Computed values

Crystal & Symmetry & measured & Functional & Remark & Formation energy per atom [eV atom⁻¹] \\
\hline
ReAgO$_4$ scheelite & - & formation enthalpy = -1.272 eV/atom & MACE-MPA-0 (machine-learned potential) & - & -1.43 \\
AlIn$_4$ScN$_6$ & Pm & - & DFT-LDA & doubtful: it includes the strain energy of another functional's geometry & -0.58 \\
ordered Hg$_{0.375}$Zn$_{0.625}$Se & Pm & - & PW91 & - & -0.53 \\
beta-Ga$_2$O$_3$ & C2/m & formation enthalpy = -1080 kJ/mol, or -2.24 eV/atom (298 K) & r²SCAN+D3(BJ) & doubtful: it includes the strain energy of another functional's geometry & -2.07 \\